Within r²SCAN, L12 Pt<sub>3</sub>Mn (Pm-3m) is found to have a density of 17.80 g/cm3, a formation energy ΔE<sub>cp</sub> relative to the most competing phases of -41 meV/atom, a cohesive energy per atom of 5.58 eV/atom and a N(E<sub>F</sub>) of 0.72 per eV per atom.

Within GGA-PBEsol, the (001) surface of Au3In (Pmmn) is found to have a surface energy γ of 0.71 J m-2.

Within r²SCAN, the (001) surface of Ag2Ga2TeS3 (C2) is found to have a surface energy γ of 0.36 J m-2.

Within an independent-particle absorption spectrum (r2SCAN, shifted to G0W0's gap), rutile SnO2 (P42/mnm) (gap: G0W0, wavelength: 589, thickness: 500) is found to have a computed offset of the absorption edge above E<sub>g</sub> of 0.78 eV, a n(589 nm) of 1.94 and a birefringence Δn at 589 nm of 0.075. When it is measured, the refractive index is 2 (at 589 nm) and the size of the birefringence is 0.096 (cassiterite (tetragonal)).